{"formula": "Sc6MgSb2", "sg": "P-62m", "xc": "r2SCAN", "C_abs/V of a small sphere in water (400–700 nm) [μm²/μm³]": 19, "C_abs/V of a small sphere in water (700–1350 nm) [μm²/μm³]": 6.9}